First-principles data

PBEsol run on ZnSe in F-43m, in tension along [110], other stresses relaxed finished: true tensile stress (at 15% tensile strain) = 8.22 GPa, true tensile stress (at 17.5% tensile strain) = 8.83 GPa, true tensile stress (at 20% tensile strain) = 9.25 GPa, true tensile stress (at 22.5% tensile strain) = 9.52 GPa, true tensile stress (at 25% tensile strain) = 9.58 GPa, true tensile stress (at 27.5% tensile strain) = 9.53 GPa
PBEsol ΔSCF on r2SCAN+rVV10 geometries run on hydroxylated w-ZnO(10-10), 3.0 OH_t + 3.0 OH_b + 3.0 H2O per nm², surface O atom (bonded to 3 Zn, and to Mg of the adsorbate; 1.4 Å below the adsorbate-free surface's top heavy atom) beside the adsorbed product of the step O-H* + MgCp2 → O-Mg(C5H5)* + CpH, coverage 0.75 per nm² (remark: its lab check passed, but had no case like this; the product may have lower forms) finished: core-level O 1s binding energy (from the vacuum level of the adsorbate-free surface, calibrated to one measured line) = 535.13 eV, core-level O 1s binding-energy shift (relative to the substrate's own line) = 0.09 eV
PBEsol run on cubic BAs in F-43m, interstitial K, in the lowest form on its migration path (remark: not checked against measurements) finished: relaxation volume (charge +1, Fermi level at the valence band top) = 30.0 Å³, relaxation volume (charge +1, Fermi level at the conduction band bottom) = 28.9 Å³
DD-r2SCAN run on wurtzite AlN in P6_3mc, complex of a C-for-N substitution and a Ca-for-Al substitution (CN–CaAl), in its lowest form at each charge (remark: the pair may not be bound; not checked against measurements) finished: lowest principal value of the elastic dipole (positive if it expands the crystal) (charge -2, Fermi level at the valence band top) = 2.7 eV, middle principal value of the elastic dipole (positive if it expands the crystal) (charge -2, Fermi level at the valence band top) = 36.2 eV, highest principal value of the elastic dipole (positive if it expands the crystal) (charge -2, Fermi level at the valence band top) = 36.2 eV
r2SCAN+rVV10//rev-vdW-DF2 run on solid V2(OiPr)8, molecular crystal, space group P-1, 1 formula unit per primitive cell (remark: the same calculation in rev-vdW-DF2 missed its lab check on differences between like compounds; melting and decomposition are ignored) finished: log10 of the vapor pressure in Pa (0 °C) = -3.7, log10 of the vapor pressure in Pa (25 °C) = -1.6, log10 of the vapor pressure in Pa (50 °C) = 0.1, log10 of the vapor pressure in Pa (100 °C) = 2.9, sublimation temperature at a vapor pressure of 1 Torr = 357 K
HISS run on ZnGaInO4 in P2/m, complex of a Sn-for-Ga substitution and a W-for-In substitution (SnGa–WIn), with its cations ordered, on the In site with 6 O neighbours at a mean 2.19 Å, net spin 1 μB at charge +3 and 2 μB at charge +2 (remark: the same atoms are lower as another defect; the pair isn't bound at some charges; this method missed its lab check) finished: transition level above valence band (+3/+2) = 2.73 eV, transition level below conduction band (+3/+2) = 1.31 eV
ωB97M-V/SMD//B3LYP-D4 run on aqueous oxidation of the Ge-Si bond in Ge(OH)3-SiH3, a cluster model of SiGe, by peracetic acid with HF, 3 further explicit waters, etchant at 1 mol/L, its parts already together, multistep oxidation (remark: this method missed its lab check) finished: Gibbs energy of the ninth transition state relative to the separated reactants (Ge-O forms, O-O breaks and 3 H transfers, 25 °C) = 33.2 kJ/mol, Gibbs energy of the product complex relative to the separated reactants (25 °C) = -453.3 kJ/mol
r2SCAN on PBEsol geometries run on NiSi2 in Fm-3m, random distribution of Cl on the Si sublattice, 5.8 per 100 lattice sites, or 9% of the Si sites (remark: many defects may have changed form on relaxing) finished: density of states at the Fermi level = 0.26 states/(eV atom)